Computed values

Task: estimate the SCAN result for FeIrSi2 (space group P4/mmm).
Answer: density of states within about 0.2 eV of the Fermi level 0.411 states/eV per atom and mean Fermi velocity 5.397 10⁵ m/s

Q: What does HSEsol give for hcp cobalt metal (space group P6₃/mmc)?
A: The density of states within about 0.2 eV of the Fermi level is 0.565 states/eV per atom, the spin polarisation near the Fermi level is -66.48 % and the largest spin moment on one atom is 1.983 μB.
In the lab, Co (P63/mmc) shows an ordered moment of 1.72 μB (for Co, 0 K, neutron diffraction).

Q: What does rSCAN give for Mg₂TiCd (space group P4/mmm) (remark: not the ground state)?
A: The density of states within about 0.2 eV of the Fermi level is 0.498 states/eV per atom, the mean Fermi velocity is 4.777 10⁵ m/s, the spin polarisation near the Fermi level is -11.86 % and the largest spin moment on one atom is 1.373 μB.

Task: estimate the HSE06 result for Sc2Pd2ZnAu (space group Amm2).
Answer: density of states within about 0.2 eV of the Fermi level 0.381 states/eV per atom

Task: estimate the PBEsol result for Pt2Al3 (space group R-3m) (remark: doubtful).
Answer: density of states within about 0.2 eV of the Fermi level 0.325 states/eV per atom

Q: What does r²SCAN give for FeRh₃Al₂ (space group P4/mmm) (uniaxial strain ε = -1.5% along [100])?
A: The density of states within about 0.2 eV of the Fermi level is 0.364 states/eV per atom, the spin polarisation near the Fermi level is -44.83 %, the largest spin moment on one atom is 3.441 μB, the energy relative to the unstrained cell is 2.302 meV/atom and the uniaxial stress, positive in tension is -3.800 GPa.

Task: estimate the r²SCAN result for TiMoSi (space group Fmmm).
Answer: density of states within about 0.2 eV of the Fermi level 0.788 states/eV per atom, Drude plasma energy (mean over directions) 3.578 eV and resistivity times mean free path, ρλ (mean over directions) 13.04 10⁻¹⁶ Ω m²

Q: What does PBEsol give for BaCaIrAgN (space group Imma)?
A: The density of states within about 0.2 eV of the Fermi level is 0.408 states/eV per atom.

Task: estimate the PBEsol result for Ti₃RuRh₂ (space group P4/mmm).
Answer: density of states within about 0.2 eV of the Fermi level 0.989 states/eV per atom, shear modulus (Hill average) 58.46 GPa, Young's modulus (Hill average) 160.9 GPa, elastic constant C11 263.1 GPa, elastic constant C12 207.1 GPa and elastic constant C13 177.3 GPa

Task: estimate the HSE06 result for Pt₅Au (space group P4/mmm).
Answer: density of states within about 0.2 eV of the Fermi level 0.659 states/eV per atom

Task: estimate the r²SCAN result for CGeSi₈ (space group R3m).
Answer: density of states within about 0.2 eV of the Fermi level 0.041 states/eV per atom

Task: estimate the r2SCAN+rVV10 result for Ge₂GaSbSe₅ (space group R3m).
Answer: density of states within about 0.2 eV of the Fermi level 0.229 states/eV per atom